Substitutional vanadium on the aluminum site in corundum (alumina) (charge 0, spin 1, about C3 symmetry, nucleus: V with 6 O at 1.94 to 2.03 Å, part of the defect and with the most spin) was studied in PBEsol on HSE06 geometries (remark: not checked against measurements), where its quadrupole coupling constant e²qQ/h for ⁵¹V equals -9.13 MHz.

Within DFT-HSE06, a defect pair of substitutional beryllium on the gallium site and substitutional iron on the gallium site in wurtzite gallium nitride [P63mc] (most stable geometry for each charge state) (remark: not checked against measurements) is found to have a hydrostatic strain-induced shift in formation energy for charge state q = 0 at ΔV/V = -1.5% of -83 meV, a hydrostatic strain-induced shift in formation energy for charge state q = 0 at ΔV/V = +1.5% of 68 meV, a formation energy at -2% (001) biaxial strain relative to the unstrained crystal, q = 0 of -154 meV, a formation energy at +2% (001) biaxial strain relative to the unstrained crystal, q = 0 of 40 meV, a change in defect formation energy at -1% strain under uniaxial stress along [100] for charge state 0, most favorable orientation of -39 meV and a change in defect formation energy at +1% strain under uniaxial stress along [100] for charge state 0, most favorable orientation of -1 meV.